Relaxed structures from a DFT study of a neutral Si atom on In's site in clean InSb(110)

They can include metastable forms and reference structures, such as a clean host or a free molecule. Learned potentials proposed many of the starting structures, and made any amorphous part.

A slab (H12In53Sb54Si, net moment 1 μB), relaxed in r2SCAN+rVV10 with the first 24 atoms held:
120
Lattice="13.8336 0 0 0 13.0424 0 0 0 32.5" pbc="T T F"
H 0 1.01 6
H 4.611 1.01 6
H 9.222 1.01 6
H 2.306 3.898 6.024
H 6.917 3.898 6.024
H 11.528 3.898 6.024
H 0 7.532 6
H 4.611 7.532 6
H 9.222 7.532 6
H 2.306 10.419 6.024
H 6.917 10.419 6.024
H 11.528 10.419 6.024
In 0 0 7.429
In 4.611 0 7.429
In 9.222 0 7.429
Sb 2.306 4.891 7.429
Sb 6.917 4.891 7.429
Sb 11.528 4.891 7.429
In 0 6.521 7.429
In 4.611 6.521 7.429
In 9.222 6.521 7.429
Sb 2.306 11.412 7.429
Sb 6.917 11.412 7.429
Sb 11.528 11.412 7.429
In 2.305 3.149 9.665
In 6.917 3.149 9.665
In 11.528 3.15 9.668
In 2.305 9.673 9.668
In 6.917 9.673 9.668
In 11.528 9.673 9.668
Sb -0.001 1.52 9.772
Sb 4.611 1.52 9.771
Sb 9.223 1.52 9.772
Sb -0.001 8.043 9.77
Sb 4.611 8.044 9.769
Sb 9.223 8.043 9.77
Sb 2.306 4.768 11.992
Sb 6.916 4.768 11.992
Sb 11.528 4.767 11.997
Sb 2.305 11.289 11.999
Sb 6.918 11.289 11.999
Sb 11.528 11.289 11.998
In 0 6.395 12.053
In 4.611 6.396 12.051
In 9.222 6.395 12.053
In 0 12.918 12.058
In 4.611 12.917 12.056
In 9.222 12.918 12.058
Sb 0 1.518 14.345
Sb 4.611 1.518 14.34
Sb 9.222 1.518 14.345
In 2.305 3.149 14.31
In 6.917 3.149 14.31
In 11.528 3.147 14.317
Sb -0.001 8.034 14.34
Sb 4.611 8.037 14.336
Sb 9.223 8.034 14.34
In 2.304 9.666 14.316
In 6.918 9.666 14.316
In 11.528 9.665 14.313
Sb 2.304 4.771 16.628
Sb 6.917 4.771 16.628
Sb 11.527 4.758 16.645
In 4.611 6.401 16.63
In 9.227 6.397 16.634
In 13.828 6.397 16.635
Sb 2.304 11.289 16.635
Sb 6.917 11.289 16.635
Sb 11.528 11.287 16.632
In 4.611 12.917 16.63
In 9.224 12.917 16.637
In 13.831 12.917 16.637
Sb 0.001 1.503 18.939
Sb 4.611 1.515 18.923
Sb 9.221 1.503 18.939
In 2.3 3.139 18.938
In 6.922 3.138 18.938
Sb 4.611 8.049 18.918
Sb 9.228 8.049 18.92
Sb 13.828 8.049 18.92
In 11.528 3.138 18.972
In 2.303 9.676 18.961
In 6.919 9.675 18.961
In 11.527 9.69 18.969
In 4.61 6.358 21.168
In 9.227 6.409 21.205
In 13.827 6.408 21.205
In 4.61 12.922 21.216
Sb 2.292 4.756 21.253
Sb 6.929 4.756 21.253
Sb 11.527 4.758 21.289
Sb 2.318 11.262 21.305
Sb 6.903 11.262 21.305
Sb 11.527 11.308 21.294
In 0.021 12.931 21.252
In 9.199 12.931 21.253
Sb 0.027 1.572 23.547
Sb 4.612 1.55 23.511
Sb 9.195 1.572 23.547
Sb 4.612 7.958 23.508
Sb 9.228 8.077 23.498
Sb 13.828 8.076 23.498
In 2.341 3.238 23.655
In 6.882 3.239 23.655
In 11.529 3.182 23.669
In 2.331 9.67 23.683
In 6.892 9.671 23.683
In 11.529 9.725 23.663
In 0.048 5.949 25.321
In 9.171 5.95 25.319
In 0.009 12.434 25.307
In 4.61 12.441 25.305
In 9.211 12.435 25.307
Si 4.608 6.277 25.453
Sb 2.557 4.784 26.041
Sb 6.662 4.787 26.039
Sb 11.526 4.581 26.146
Sb 2.314 11.062 26.159
Sb 6.906 11.063 26.159
Sb 11.527 11.083 26.157

A slab (H12In53Sb54Si, net moment 1 μB), relaxed in r2SCAN+rVV10 with the first 24 atoms held:
120
Lattice="13.8336 0 0 0 13.0424 0 0 0 32.5" pbc="T T F"
H 0 1.01 6
H 4.611 1.01 6
H 9.222 1.01 6
H 2.306 3.898 6.024
H 6.917 3.898 6.024
H 11.528 3.898 6.024
H 0 7.532 6
H 4.611 7.532 6
H 9.222 7.532 6
H 2.306 10.419 6.024
H 6.917 10.419 6.024
H 11.528 10.419 6.024
In 0 0 7.429
In 4.611 0 7.429
In 9.222 0 7.429
Sb 2.306 4.891 7.429
Sb 6.917 4.891 7.429
Sb 11.528 4.891 7.429
In 0 6.521 7.429
In 4.611 6.521 7.429
In 9.222 6.521 7.429
Sb 2.306 11.412 7.429
Sb 6.917 11.412 7.429
Sb 11.528 11.412 7.429
In 2.305 3.154 9.671
In 6.918 3.152 9.669
In 11.528 3.152 9.668
In 2.305 9.672 9.667
In 6.917 9.672 9.667
In 11.529 9.672 9.668
Sb 0 1.522 9.77
Sb 4.611 1.523 9.769
Sb 9.223 1.522 9.77
Sb 0.001 8.042 9.771
Sb 4.611 8.043 9.77
Sb 9.223 8.043 9.77
Sb 2.306 4.767 12.005
Sb 6.918 4.769 11.998
Sb 11.528 4.771 11.996
Sb 2.305 11.289 11.997
Sb 6.917 11.288 11.997
Sb 11.529 11.287 11.999
In 4.611 12.916 12.048
In 0.002 6.397 12.057
In 4.611 6.396 12.052
In 9.222 6.398 12.055
In 0 12.917 12.051
In 9.223 12.915 12.051
Sb 4.612 1.52 14.33
Sb 9.226 1.514 14.336
Sb 13.83 1.521 14.333
In 2.305 3.147 14.328
In 6.921 3.146 14.316
In 11.525 3.152 14.315
Sb 0.001 8.037 14.345
Sb 4.611 8.037 14.338
Sb 9.223 8.038 14.342
In 2.306 9.668 14.317
In 6.917 9.667 14.316
In 11.529 9.668 14.321
Sb 6.917 4.768 16.636
Sb 11.524 4.772 16.637
In 0.001 6.394 16.635
In 4.61 6.396 16.627
In 9.219 6.405 16.64
Sb 2.303 11.293 16.634
Sb 6.918 11.288 16.635
Sb 11.534 11.278 16.648
In 4.614 12.914 16.612
In 9.228 12.914 16.627
In 13.829 12.919 16.618
Sb 2.306 4.763 16.656
Sb 4.619 1.52 18.899
Sb 9.222 1.52 18.914
Sb 13.824 1.517 18.912
Sb 0.021 8.01 18.944
Sb 4.602 8.029 18.92
Sb 9.217 8.058 18.926
In 2.304 3.13 18.974
In 6.921 3.159 18.965
In 11.523 3.158 18.963
In 2.307 9.668 18.951
In 6.897 9.676 18.964
In 11.55 9.653 18.973
In 4.612 6.414 21.24
In 9.218 6.428 21.218
In 0.002 12.925 21.202
In 4.587 12.936 21.188
In 9.22 12.903 21.186
Sb 6.917 4.777 21.286
Sb 11.519 4.773 21.287
In 0.01 6.383 21.257
Sb 2.299 11.273 21.282
Sb 6.895 11.291 21.29
Sb 11.534 11.277 21.29
Sb 2.327 4.7 21.353
Sb 4.526 1.665 23.432
Sb 9.212 1.54 23.461
Sb 0.077 1.63 23.452
Si 2.308 3.109 23.482
Sb 4.597 8.064 23.537
Sb 9.208 8.081 23.53
Sb 13.832 8.069 23.54
In 6.917 3.21 23.668
In 11.52 3.179 23.652
In 2.302 9.721 23.683
In 6.894 9.725 23.68
In 11.522 9.719 23.686
In 4.623 5.808 25.175
In 13.802 5.811 25.186
In 0.003 12.507 25.247
In 9.211 5.923 25.318
In 9.205 12.469 25.277
In 4.536 12.554 25.252
Sb 2.307 4.314 25.794
Sb 2.285 11.141 26.148
Sb 6.847 11.186 26.117
Sb 11.533 11.151 26.143
Sb 6.912 4.542 26.172
Sb 11.51 4.53 26.156

A slab (H12In53Sb54Si, net moment 1 μB), relaxed in r2SCAN+rVV10 with the first 24 atoms held:
120
Lattice="13.8336 0 0 0 13.0424 0 0 0 32.5" pbc="T T F"
H 0 1.01 6
H 4.611 1.01 6
H 9.222 1.01 6
H 2.306 3.898 6.024
H 6.917 3.898 6.024
H 11.528 3.898 6.024
H 0 7.532 6
H 4.611 7.532 6
H 9.222 7.532 6
H 2.306 10.419 6.024
H 6.917 10.419 6.024
H 11.528 10.419 6.024
In 0 0 7.429
In 4.611 0 7.429
In 9.222 0 7.429
Sb 2.306 4.891 7.429
Sb 6.917 4.891 7.429
Sb 11.528 4.891 7.429
In 0 6.521 7.429
In 4.611 6.521 7.429
In 9.222 6.521 7.429
Sb 2.306 11.412 7.429
Sb 6.917 11.412 7.429
Sb 11.528 11.412 7.429
In 2.306 3.153 9.671
In 6.917 3.152 9.668
In 11.527 3.152 9.668
In 2.306 9.672 9.667
In 6.917 9.672 9.668
In 11.528 9.672 9.668
Sb 0 1.523 9.769
Sb 4.611 1.523 9.769
Sb 9.222 1.522 9.77
Sb 0 8.043 9.77
Sb 4.611 8.042 9.771
Sb 9.222 8.043 9.771
Sb 2.306 4.767 12.005
Sb 6.917 4.77 11.997
Sb 11.528 4.769 11.997
Sb 2.306 11.288 11.997
Sb 6.916 11.287 11.998
Sb 11.528 11.288 11.998
In 0 12.916 12.049
In 4.611 12.917 12.05
In 0.001 6.396 12.054
In 4.61 6.397 12.055
In 9.222 6.398 12.055
In 9.222 12.915 12.051
Sb 4.614 1.52 14.332
Sb 9.222 1.514 14.337
Sb 13.832 1.52 14.332
In 2.306 3.146 14.327
In 6.92 3.149 14.315
In 11.524 3.148 14.316
Sb 0.001 8.037 14.34
Sb 4.61 8.037 14.342
Sb 9.222 8.038 14.342
In 2.306 9.668 14.317
In 6.917 9.667 14.319
In 11.528 9.667 14.318
Sb 6.919 4.77 16.636
Sb 11.527 4.769 16.636
In 0.002 6.395 16.63
In 4.61 6.394 16.632
In 9.223 6.404 16.64
Sb 2.306 11.292 16.635
Sb 6.914 11.281 16.643
Sb 11.529 11.283 16.64
In 4.615 12.916 16.616
In 9.221 12.913 16.627
In 13.83 12.915 16.614
Sb 2.306 4.763 16.655
Sb 4.62 1.518 18.906
Sb 9.223 1.52 18.914
Sb 13.825 1.519 18.903
Sb 0.014 8.021 18.93
Sb 4.595 8.016 18.936
Sb 9.223 8.056 18.927
In 2.306 3.13 18.972
In 6.921 3.158 18.964
In 11.524 3.158 18.965
In 2.305 9.666 18.952
In 6.896 9.66 18.97
In 11.548 9.665 18.967
In 0.006 6.399 21.246
In 9.223 6.427 21.219
In 0.015 12.931 21.192
In 4.601 12.929 21.195
In 9.223 12.904 21.187
Sb 6.923 4.774 21.288
Sb 11.525 4.775 21.288
In 4.604 6.392 21.251
Sb 2.307 11.273 21.282
Sb 6.906 11.282 21.29
Sb 11.543 11.285 21.29
Sb 2.301 4.695 21.353
Sb 0.079 1.65 23.44
Sb 4.534 1.642 23.444
Sb 9.225 1.54 23.462
Si 2.305 3.1 23.481
Sb 0.008 8.066 23.537
Sb 4.606 8.067 23.539
Sb 9.225 8.081 23.531
In 6.922 3.19 23.66
In 11.524 3.198 23.664
In 2.306 9.72 23.683
In 6.911 9.722 23.683
In 11.54 9.722 23.681
In 4.633 5.809 25.182
In 13.813 5.81 25.181
In 9.223 5.925 25.321
In 0.045 12.536 25.251
In 4.582 12.527 25.251
In 9.227 12.468 25.277
Sb 2.304 4.313 25.791
Sb 2.31 11.142 26.146
Sb 6.887 11.163 26.133
Sb 11.573 11.169 26.127
Sb 6.924 4.535 26.165
Sb 11.524 4.538 26.169

A slab (H12In53Sb54Si, net moment 1 μB), relaxed in r2SCAN+rVV10 with the first 24 atoms held:
120
Lattice="13.8336 0 0 0 13.0424 0 0 0 32.5" pbc="T T F"
H 0 1.01 6
H 4.611 1.01 6
H 9.222 1.01 6
H 2.306 3.898 6.024
H 6.917 3.898 6.024
H 11.528 3.898 6.024
H 0 7.532 6
H 4.611 7.532 6
H 9.222 7.532 6
H 2.306 10.419 6.024
H 6.917 10.419 6.024
H 11.528 10.419 6.024
In 0 0 7.429
In 4.611 0 7.429
In 9.222 0 7.429
Sb 2.306 4.891 7.429
Sb 6.917 4.891 7.429
Sb 11.528 4.891 7.429
In 0 6.521 7.429
In 4.611 6.521 7.429
In 9.222 6.521 7.429
Sb 2.306 11.412 7.429
Sb 6.917 11.412 7.429
Sb 11.528 11.412 7.429
In 2.305 3.153 9.669
In 6.917 3.153 9.669
In 11.528 3.151 9.667
In 2.306 9.67 9.666
In 6.916 9.67 9.666
In 11.528 9.671 9.667
Sb 0 1.522 9.771
Sb 4.611 1.523 9.77
Sb 9.222 1.522 9.771
Sb 0 8.041 9.77
Sb 4.611 8.04 9.773
Sb 9.223 8.041 9.77
Sb 2.304 4.771 11.999
Sb 6.918 4.771 11.999
Sb 11.528 4.761 12.001
Sb 2.305 11.289 11.994
Sb 6.917 11.289 11.994
Sb 11.528 11.29 11.995
In 4.611 6.399 12.063
In 9.227 6.397 12.056
In 13.829 6.397 12.055
In 0 12.917 12.055
In 4.611 12.916 12.051
In 9.223 12.917 12.055
Sb 0.002 1.504 14.349
Sb 4.611 1.511 14.339
Sb 9.22 1.504 14.349
In 2.303 3.138 14.308
In 6.92 3.138 14.308
In 11.528 3.135 14.319
Sb 9.229 8.046 14.337
Sb 13.827 8.046 14.337
In 2.303 9.67 14.312
In 6.919 9.67 14.312
In 11.528 9.692 14.329
Sb 4.611 8.044 14.352
Sb 2.3 4.766 16.623
Sb 6.922 4.766 16.623
Sb 11.528 4.761 16.635
In 4.611 6.381 16.629
In 9.227 6.397 16.62
In 13.828 6.397 16.62
Sb 2.315 11.268 16.648
Sb 6.907 11.268 16.648
Sb 11.528 11.322 16.65
In 4.611 12.91 16.629
In 0.024 12.933 16.666
In 9.199 12.933 16.666
Sb 4.611 1.514 18.919
Sb 9.227 8.038 18.909
Sb 13.828 8.038 18.909
Sb 0.027 1.556 18.952
Sb 9.195 1.555 18.952
In 2.346 3.193 18.974
In 6.876 3.193 18.973
In 11.528 3.153 18.968
Sb 4.611 7.945 18.996
In 2.318 9.641 18.97
In 6.905 9.641 18.971
In 11.528 9.681 18.953
In 0.018 6.415 21.206
Si 4.611 6.426 21.181
In 9.204 6.415 21.206
In 0 12.93 21.223
In 4.611 12.937 21.22
In 9.222 12.93 21.223
Sb 11.528 4.754 21.294
Sb 2.452 4.869 21.289
Sb 6.77 4.869 21.289
Sb 2.311 11.283 21.263
Sb 6.911 11.283 21.263
Sb 11.528 11.285 21.274
Sb 4.611 7.902 23.373
Sb 0.047 1.575 23.498
Sb 4.611 1.563 23.518
Sb 9.176 1.575 23.498
Sb 9.23 8.049 23.51
Sb 13.826 8.049 23.51
In 2.338 9.636 23.584
In 6.884 9.636 23.584
In 11.528 3.157 23.674
In 2.353 3.272 23.695
In 6.869 3.272 23.695
In 11.528 9.708 23.653
In 0.025 12.417 25.246
In 9.197 12.417 25.246
In 9.225 5.914 25.329
In 13.829 5.914 25.329
In 4.611 12.405 25.259
In 4.612 6.033 25.476
Sb 2.324 11 26.076
Sb 6.898 10.999 26.076
Sb 11.528 11.099 26.126
Sb 11.527 4.539 26.159
Sb 2.308 4.586 26.195
Sb 6.915 4.584 26.196

A slab (H12In53Sb54Si, net moment 1 μB), relaxed in r2SCAN+rVV10 with the first 24 atoms held:
120
Lattice="13.8336 0 0 0 13.0424 0 0 0 32.5" pbc="T T F"
H 0 1.01 6
H 4.611 1.01 6
H 9.222 1.01 6
H 2.306 3.898 6.024
H 6.917 3.898 6.024
H 11.528 3.898 6.024
H 0 7.532 6
H 4.611 7.532 6
H 9.222 7.532 6
H 2.306 10.419 6.024
H 6.917 10.419 6.024
H 11.528 10.419 6.024
In 0 0 7.429
In 4.611 0 7.429
In 9.222 0 7.429
Sb 2.306 4.891 7.429
Sb 6.917 4.891 7.429
Sb 11.528 4.891 7.429
In 0 6.521 7.429
In 4.611 6.521 7.429
In 9.222 6.521 7.429
Sb 2.306 11.412 7.429
Sb 6.917 11.412 7.429
Sb 11.528 11.412 7.429
In 2.306 3.158 9.679
In 6.918 3.151 9.667
In 11.526 3.151 9.667
In 2.306 9.67 9.666
In 6.916 9.673 9.668
In 11.528 9.673 9.668
Sb 0.001 1.524 9.77
Sb 4.61 1.524 9.77
Sb 9.222 1.519 9.771
Sb 0 8.042 9.771
Sb 4.611 8.042 9.771
Sb 9.222 8.044 9.77
Sb 2.306 4.768 12.021
Sb 6.919 4.773 11.993
Sb 11.526 4.773 11.993
Sb 2.306 11.287 11.996
Sb 6.914 11.282 12.003
Sb 11.532 11.281 12.003
In -0.001 12.914 12.048
In 4.613 12.914 12.048
In 0.002 6.397 12.055
In 4.61 6.397 12.055
In 9.222 6.408 12.061
In 9.223 12.908 12.052
Sb 4.614 1.518 14.332
Sb 9.223 1.514 14.334
Sb 13.831 1.518 14.332
In 2.306 3.138 14.343
In 6.92 3.147 14.305
In 11.525 3.147 14.305
Sb 9.222 8.055 14.346
In 2.305 9.663 14.311
In 6.899 9.672 14.334
In 11.546 9.671 14.334
Sb 0.011 8.019 14.354
Sb 4.6 8.02 14.354
Sb 6.92 4.765 16.625
Sb 11.525 4.765 16.626
In 0.01 6.371 16.649
In 4.602 6.372 16.648
In 9.223 6.403 16.624
Sb 2.305 11.288 16.631
Sb 6.899 11.318 16.645
Sb 11.545 11.318 16.644
In 9.222 12.923 16.631
In 0.026 12.951 16.641
In 4.584 12.952 16.642
Sb 2.306 4.687 16.742
Sb 9.222 1.532 18.914
Sb 0.116 1.609 18.917
Sb 4.494 1.61 18.918
Si 2.305 3.152 18.939
Sb 4.614 8.045 18.911
Sb 9.222 8.043 18.914
Sb 13.831 8.046 18.911
In 6.92 9.68 18.949
In 11.524 9.679 18.949
In 6.896 3.159 18.952
In 11.549 3.158 18.952
In 2.306 9.673 18.955
Sb 2.306 4.679 21.143
In 0.007 6.374 21.17
In 4.604 6.375 21.17
In 9.222 6.407 21.204
In 0.021 12.95 21.186
In 4.589 12.95 21.187
In 9.222 12.933 21.199
Sb 6.921 4.753 21.283
Sb 11.524 4.754 21.283
Sb 2.305 11.281 21.28
Sb 6.904 11.307 21.258
Sb 11.54 11.307 21.257
Sb 4.617 1.535 23.501
Sb 9.222 1.531 23.512
Sb 13.826 1.535 23.5
Sb 0.009 8.051 23.465
Sb 4.601 8.052 23.466
Sb 9.222 8.079 23.49
In 2.305 3.167 23.595
In 6.903 9.715 23.631
In 11.541 9.715 23.631
In 6.922 3.18 23.666
In 11.522 3.182 23.666
In 2.305 9.703 23.659
In 4.616 5.921 25.277
In 9.223 5.929 25.289
In 13.828 5.922 25.278
In 0.001 12.432 25.302
In 4.61 12.431 25.301
In 9.221 12.426 25.314
Sb 2.305 4.541 26.082
Sb 6.917 4.562 26.147
Sb 11.528 4.561 26.147
Sb 6.91 11.056 26.141
Sb 11.534 11.057 26.14
Sb 2.305 11.066 26.151

A slab (H12In53Sb54Si, net moment 1 μB), relaxed in r2SCAN+rVV10 with the first 24 atoms held:
120
Lattice="13.8336 0 0 0 13.0424 0 0 0 32.5" pbc="T T F"
H 0 1.01 6
H 4.611 1.01 6
H 9.222 1.01 6
H 2.306 3.898 6.024
H 6.917 3.898 6.024
H 11.528 3.898 6.024
H 0 7.532 6
H 4.611 7.532 6
H 9.222 7.532 6
H 2.306 10.419 6.024
H 6.917 10.419 6.024
H 11.528 10.419 6.024
In 0 0 7.429
In 4.611 0 7.429
In 9.222 0 7.429
Sb 2.306 4.891 7.429
Sb 6.917 4.891 7.429
Sb 11.528 4.891 7.429
In 0 6.521 7.429
In 4.611 6.521 7.429
In 9.222 6.521 7.429
Sb 2.306 11.412 7.429
Sb 6.917 11.412 7.429
Sb 11.528 11.412 7.429
In 2.305 3.153 9.68
In 6.92 3.15 9.663
In 11.524 3.15 9.663
In 2.305 9.665 9.661
In 6.901 9.676 9.677
In 11.542 9.675 9.677
Sb 0 1.527 9.766
Sb 4.611 1.527 9.766
Sb 9.222 1.519 9.77
Sb 0.011 8.024 9.782
Sb 4.6 8.024 9.782
Sb 9.222 8.056 9.768
Sb 6.92 4.771 11.988
Sb 11.524 4.77 11.988
In 9.222 6.408 12.047
Sb 2.305 11.287 11.989
Sb 6.898 11.314 12.001
Sb 11.546 11.313 12.001
Sb 2.306 4.687 12.093
In 0.012 6.371 12.07
In 4.6 6.372 12.07
In 0.026 12.947 12.062
In 4.584 12.947 12.062
In 9.222 12.917 12.055
Sb 9.221 1.528 14.329
Sb 0.114 1.604 14.33
Sb 4.494 1.606 14.329
Si 2.304 3.149 14.3
In 6.894 3.156 14.307
In 11.549 3.155 14.306
Sb 4.613 8.042 14.33
Sb 9.222 8.047 14.331
Sb 13.831 8.041 14.331
In 2.304 9.667 14.306
In 6.917 9.68 14.307
In 11.527 9.679 14.307
Sb 2.306 4.682 16.509
Sb 6.919 4.768 16.628
Sb 11.525 4.767 16.628
In 0.015 6.369 16.597
In 4.596 6.37 16.596
In 9.222 6.406 16.621
Sb 2.304 11.287 16.624
Sb 6.898 11.319 16.609
Sb 11.544 11.318 16.61
In 0.026 12.95 16.61
In 9.221 12.925 16.616
In 4.582 12.951 16.608
Sb 4.612 1.524 18.913
Sb 9.221 1.517 18.912
Sb 13.831 1.525 18.912
In 2.305 3.149 18.918
Sb 0.01 8.022 18.888
Sb 4.599 8.021 18.888
Sb 9.22 8.057 18.901
In 2.305 9.666 18.949
In 6.898 9.675 18.924
In 11.543 9.674 18.925
In 6.92 3.152 18.954
In 11.523 3.153 18.954
Sb 2.304 4.763 21.247
In -0.001 6.406 21.192
In 4.609 6.406 21.193
In 9.221 6.413 21.19
In 4.612 12.921 21.198
In 9.221 12.915 21.196
In 13.831 12.921 21.197
Sb 6.917 4.765 21.274
Sb 11.525 4.766 21.274
Sb 2.305 11.279 21.269
Sb 6.913 11.273 21.264
Sb 11.53 11.273 21.264
Sb 4.61 1.544 23.493
Sb 9.221 1.541 23.493
Sb 13.832 1.543 23.492
Sb -0.001 8.064 23.493
Sb 4.61 8.064 23.493
Sb 9.221 8.066 23.496
In 2.304 3.191 23.635
In 6.916 3.187 23.653
In 11.526 3.187 23.653
In 2.304 9.708 23.653
In 6.915 9.71 23.652
In 11.528 9.709 23.652
In -0.001 5.921 25.295
In 4.61 5.921 25.295
In 9.221 5.922 25.295
In 4.608 12.443 25.296
In 9.22 12.444 25.298
In 13.831 12.443 25.296
Sb 2.304 4.551 26.135
Sb 6.915 4.555 26.144
Sb 11.527 4.555 26.144
Sb 2.303 11.076 26.143
Sb 6.914 11.076 26.144
Sb 11.526 11.076 26.144
